Computed values

Crystal, Case, Method, Remark, ΔγGB (specific resistance change from the clean GB) [fΩ m²], Resistance-area product [fΩ m²], Mean electron reflection probability [%], Conductance per area from the Landauer formula [×10¹⁵ S/m²]
nickel-containing Σ = 5 (001) twist boundary in face-centred cubic Cu, "substitutional at Cu site, 3.13 solute atoms/nm²", r²SCAN + Landauer transport, this method missed its lab check on pure metals' clean boundaries; the solute hardly binds there; the solute's site lies off the boundary plane; may not be converged, 0.040, 0.198, 18.0, 0.9080